[hybrid DFT (HSE06)] C interstitial at SiO2/4H-SiC interfaces on the two polar faces, 0.9 Å into the amorphous SiO2 from interface 1, the Si face, (0001), of 4H-SiC against SiO2, bonded to 1 C + 1 O + 1 Si at charge +2, bonded to 1 C + 2 Si at charge -2 (remark: one site in one model; this method missed its lab check): isotropic C-13 hyperfine coupling of the atom with the most spin (charge state +1) = 252.9 MHz
[DD-RSH-CAM] rutile TiO2 (P42/mnm), Ag_{i} defect (remark: a further charge may be stable; a lower state may be missing; this method missed its lab check): highest stable charge = 3 e, lowest stable charge = 0.00 e
[rev-vdW-DF2//r²SCAN+rVV10] α-cristobalite SiO2(101) with 4.9 Si-H per nm², etch step (*O)3SiH + HF(g) → (*O)3SiF + H2(g) (HF replacing H), 1.63 nm² cell (remark: not checked against measurements): adsorption energy before reaction (negative if bound) = -0.29 eV, reaction energy (from the separated reactants to the separated products) = -1.37 eV, reaction energy (from the separated reactants to the adsorbed products, before desorption) = -1.44 eV, desorption energy of the gaseous product = 0.06 eV
[DFT (r2SCAN)] Zr (P63/mmc), O trapped at a vacancy, O next to 5 Zr: shortest O-Zr distance = 2.20 Å, distance of O from the nearest ideal Zr site (an occupied one) = 2.17 Å, distance of O from the nearest vacated Zr site = 2.4 Å
[DFT-LDA] Ga2S3 monolayer (α-In2Se3 prototype), in a form that is polar, but stacked as AbBaC, on its own relaxed lattice (remark: not checked against measurements): energy relative to the polar form = 8.36 meV per 5-atom cell
[r²SCAN+rVV10] HfO2:Sb (Pca2₁, 18.8% cation-site substitution, 4.69% of O sites vacant for charge balance), all stresses relaxed to zero, one SQS model Hf26Sb6O61, homogeneous (not domain-wall) switching with polar and spacer layers swapped: mean travel of the anions relative to the cations = 0.411 Å, effective charge of an anion over its travel = -1.89 e
[ωB97M-V/SMD//B3LYP-D4] transition state 2 of the aqueous-phase In(OH)2(H2O)-OIn(OH)2(H2O) + HF reaction (In–O scission, cluster model of In2O3), 3 further explicit waters, etchant at 1 mol/L, a path on which the metal first binds the new group; at this point: In-O breaks: In-O Wiberg bond order (bond to the leaving group) = 0.09, intrinsic atomic orbital charge on the central In = 1.63 e, intrinsic atomic orbital charge on the leaving O = -0.91 e
[r²SCAN+rVV10] rutile TiO2 with 1 Sr for Ti and 2 F for O in 8 formula units, lowest arrangement found, stress-free, space group Imm2 (remark: not checked against measurements): effective coordination number of Sr = 5.6, largest displacement of Sr from its ideal site = 0.44 Å, largest displacement of O from its ideal site = 0.49 Å, largest displacement of F from its ideal site = 0.33 Å
[CCSD(T)//ωB97X-D3(BJ)] the gas-phase dissociative electron attachment e⁻ + IrFCl2 → IrFCl + Cl⁻ (remark: not checked against measurements): thermochemical threshold energy at 0 K = -1.09 eV
[rev-vdW-DF2] O* + HF* → F* + OH* on Co(0001) (remark: this method missed its lab check; a lower minimum lies just before the saddle; the top lies below the separated reactants or products): activation barrier from the separately adsorbed reactants = -0.16 eV
[hybrid DFT (HSE06)] near-interface As-Ga3 dangling bond for HfO2 on GaAs(110), 1.2 Å into the GaAs from interface 2, the lower (110) face of GaAs against HfO2, total charge +1, reaction: As-H + H in a bond of the channel → bare As + H2 (remark: one path at one site in one model; the bonds that change differ from those named; the H2 is bound to the site; a doubtful saddle; no saddle lies above both ends; a lower spin state wasn't relaxed; not checked against measurements): energy of the transition state relative to the neutral dangling bond alone, H2 in the gas and a hole at the valence edge of GaAs = 0.77 eV
[HSE06 on r²SCAN geometries] non-crystalline In-Zn oxide of metal composition In:Zn = 1:5, O atom (neighbours Zn at 1.99 Å (which has 3 O), Zn at 2.03 Å (4 O), Zn at 2.06 Å (4 O), In at 2.24 Å (6 O); 2.49 Å from the defect) with the most spin in its sphere at interstitial H (charge 0; as H on metal; nearest metals Zn at 1.7 Å, Zn at 1.7 Å, In at 2.8 Å, Zn at 3.0 Å and In at 3.0 Å) (remark: a learned potential made the glass; the structure isn't a minimum in HSE06; this form is never the stable one in HSE06): isotropic ¹⁷O hyperfine coupling = -14.0 MHz, principal ¹⁷O hyperfine value (smallest in size) = 36.0 MHz, principal ¹⁷O hyperfine value (middle in size) = 37.0 MHz, principal ¹⁷O hyperfine value (largest in size) = -116 MHz
[DFT (r2SCAN)] Si (Fd-3m), K on an interstitial site at the Shockley partial with a 30° angle between Burgers vector and dislocation line, Burgers vector 1/6⟨112⟩, line along ⟨110⟩, glide plane (111), core structure: glide set, with its core atoms paired along the line, one defect per 15.4 Å of line: distance from K to its nearest atom (at the core, charge +1) = 2.79 Å, Löwdin charge of K (at the core, charge +1) = 0.83 e, distance of its best site from the core's centre (charge +1) = 0.2 Å, excess Voronoi volume of its best site in the clean core (charge +1) = 3.2 %
[hybrid DFT (HSE06)] a regular Ga-O bond near the interface of amorphous Al2O3 on amorphous In3GaZn2O8, 0.4 Å into the amorphous Al2O3 from interface 1, total charge 0, reaction: Ga-O + H2O → Ga-OH + H-O (remark: one path at one site in one model; not checked against measurements): forward barrier = 0.87 eV
[r²SCAN+rVV10] La on the Hf sublattice paired with a missing O atom at the 180° ferroelectric domain wall on (010) in polar orthorhombic (Pca2₁) Hf0.5Zr0.5O2, opposite sign of tetragonal distortion in the two domains, no polar-layer offset, local Pbca structure, cations layered along [001], defect of charge +1 at fractional coordinates (0, 0, 0) and (0.25, -0.25, -0.25) of the paraelectric parent, 3-coordinated oxygen site, wall area 53 Å² per defect, oxygen crosses the cation plane as the wall moves (remark: not checked against measurements): barrier for the same area of wall without the defect = 0.743 eV
[CCSD(T)//ωB97X-D3(BJ)] gas-phase dissociative electron attachment e⁻ + InMe2(O2CH) → InMe2⁻ + O2CH (remark: not checked against measurements): thermochemical threshold energy at 0 K = 3.53 eV
[r²SCAN ΔSCF on HSE06 geometries] HfO2/SiO2 on Si(001), O atom (bonded to 2 Si at 1.61 to 1.64 Å with an angle of 140°; 3.5 Å from the defect's centre; 0.8 Å into the amorphous SiO2 from the Si/SiO2 interface at the channel's lower face) at a Si dangling bond (backed by three Si) (charge 0; spin moment 1 μB; 0.7 Å into the Si from the Si/SiO2 interface at the channel's lower face) in a stack (remark: atoms' shifts narrowly missed their lab check; one small model of the interface; the mean of any spin-split line): core-level O 1s binding-energy shift (relative to the mean line inside the amorphous SiO2 on the channel's upper face without the defect) = -0.80 eV
[r²SCAN+rVV10//rev-vdW-DF2] the reaction NiCp2(g) + 2 SiH3N(CH3)2(g) → NiSi2(s) + 2 CpH(g) + 2 HN(CH3)2(g) + H2(g) (remark: this method missed its lab check, putting depositions too far uphill): electronic reaction energy = -1.45 eV, reaction free energy with each gas at 1 bar (200 °C) = -2.39 eV, reaction free energy with each gas at 1 bar (300 °C) = -2.62 eV, reaction free energy with each gas at 1 bar (400 °C) = -2.84 eV
[optB88-vdW//r²SCAN+rVV10] amorphous WO3 with 4.1 OH/nm² (model of the native oxide on W), reaction O-H* + butanal → O-(butanal·H)*, supercell area of 1.46 nm² (remark: r2SCAN+rVV10 missed its lab check on barriers; one patch of a glass that a learned potential made): activation barrier (from the adsorbed state) = 0.60 eV, transition-state energy (relative to the separated reactants) = -0.58 eV
[HSE06 ΔSCF on r²SCAN geometries] amorphous InGaZnO4 generated with a cooling rate of 270 K/ps, metal with a share of the trapped electrons at an O vacancy holding one H (charge -1; with two electrons trapped on metals) (remark: not checked against measurements; a learned potential made the glass; without the cell's charged background, about 0.2 eV higher per unit of positive charge; most sites may ionize in a larger cell; most sites include a lasting rearrangement of the glass; most sites are probably less stable than at charge +1): core-level Zn 2p binding-energy shift (relative to its element's mean in the defect-free film, mean over 9 sites where that is Zn) = -0.01 eV, core-level Zn 2p binding-energy shift (relative to its element's mean in the defect-free film, lowest of 9 sites where that is Zn) = -0.41 eV, core-level Zn 2p binding-energy shift (relative to its element's mean in the defect-free film, highest of 9 sites where that is Zn) = 0.56 eV
[PBE0-D3(BJ)/SMD//B3LYP-D4] the aqueous cleavage of the Si-O bond of Si(CH=CH2)(OH)2-OSiH3 (a cluster model of a low-k film or a silane's monolayer) by OH⁻, 3 further explicit waters, etchant at 1 mol/L, associative path (remark: this method missed its lab check): Gibbs energy of the reactant complex relative to the separated reactants (25 °C) = -12.5 kJ/mol, Gibbs energy of the first transition state relative to the separated reactants (Si-O forms, 25 °C) = 48.4 kJ/mol, Gibbs energy of the intermediate relative to the separated reactants (adduct, 25 °C) = 26.4 kJ/mol, Gibbs energy of the second transition state relative to the separated reactants (Si-O breaks, 25 °C) = 37.1 kJ/mol, Gibbs energy of the product complex relative to the separated reactants (25 °C) = -13.2 kJ/mol
[rev-vdW-DF2] TiCl4 adspecies on the Al termination of Al3Ti(110) (remark: this method missed its lab check on binding energies): harmonic free energy of adsorption at 10 Pa (200 °C) = -1.00 eV, harmonic free energy of adsorption at 10 Pa (300 °C) = -0.73 eV, harmonic free energy of adsorption at 10 Pa (400 °C) = -0.47 eV
[PBEsol + non-self-consistent spin-orbit coupling on rescaled r²SCAN geometries] MoP (P-6m2) (remark: not checked against measurements): bulk ballistic conductance per area at 300 K (along [2-1-10]) = 0.627 ×10¹⁵ S/m²
[scalar-relativistic r²SCAN] an isolated pair of neutral Na and Ru atoms, lowest electronic state found, positive if the Ru end is positive: dipole moment (1.1 Å apart) = -2.48 D, dipole moment (1.2 Å apart) = -2.70 D, dipole moment (1.3 Å apart) = -2.52 D, dipole moment (1.4 Å apart) = -2.44 D, dipole moment (1.5 Å apart) = -2.38 D, dipole moment (1.6 Å apart) = -2.32 D
[r²SCAN on PBEsol geometries] Cu (Fm-3m), Ru randomly substituted for Cu, concentration of 2.9 per 100 host sites: density of states at the Fermi level = 0.31 states/(eV atom)
[DD-PBE0] interstitial O2 molecule in amorphous In-Ga-Zn oxide (In:Ga:Zn = 3:2:1), site bordering a void, molecular O2 with S = 1 for q = 0, O–Zn bond length 2.36 Å, other O without metal bonds (remark: a learned potential made the glass; not checked against measurements, and a related check on crystals missed; one site in one model): transition level below conduction band (0/-2) = 0.92 eV, transition level below conduction band (0/-1) = 0.96 eV, transition level below conduction band (-1/-2) = 0.88 eV
[DFT (r2SCAN)] SiC (F-43m), substitutional P on the Si sublattice at an anti-phase boundary on (110), after a lateral shift from the ideal structure, charge state +1: distance from P to its nearest atom (on the site nearest the fault plane) = 1.809 Å, distance from P to its nearest atom (far from the fault) = 1.823 Å
[B3LYP-D4/C-PCM] the third transition state in the aqueous cleavage of the Si-Si bond of SiF3-Si(SiH3)3 (a cluster model of silicon) by water, 3 further explicit waters, in pure water, associative path; at this point: 3 H transfers: Si-Si distance (bond to the leaving group) = 3.931 Å, magnitude of the imaginary frequency = 244 cm-1
[rev-vdW-DF2] surface reaction SiOH_ads → OH_ads + Si_ads on single-crystal Ru(10-15): O-Si distance in the transition state (breaking bond) = 2.56 Å, magnitude of the transition state's imaginary frequency (rigid slab) = 180 cm-1, net Bader charge on the adsorbate in the transition state = -0.04 e, zero-point correction to the forward barrier = -0.03 eV
[r²SCAN on HSE06 geometries] β-Si3N4 (P63/m), Y on Si's site, charge 0, spin 1/2, about Cs symmetry, nucleus: N with 3 Si at 1.75 to 1.78 Å, 2.84 Å from the atom with the most spin, mean of 2 alike (remark: in a test radical the isotropic part was over 25% off the all-electron value): isotropic ¹⁴N hyperfine coupling a = 9.16 MHz, axial ¹⁴N hyperfine coupling b (A∥ = a + 2b) = 5.61 MHz
[rev-vdW-DF2] CH3CH2CHC adsorbed on Si-terminated ZrSi2(021) (axes c < a < b): net Bader charge on the adsorbate = -1.28 e, work function change on adsorption (one adsorbate per 0.92 nm²) = -0.52 eV, highest harmonic wavenumber of the adsorbate = 3011 cm-1
[PBEsol ΔSCF on r²SCAN+rVV10 geometries] clean RuAl(110) surface, O atom (in O3Ru; bonded to Ru, and to Al and Ru of the surface) of reacted RuO4 (split into O2Ru (on Al and Ru) and 2 × O (on Al and Ru)), adsorption density 1.00 nm⁻² (remark: its lab check passed, but had no case like this; other products may be lower): core-level O 1s binding energy (from the Fermi level, calibrated to one measured line) = 530.25 eV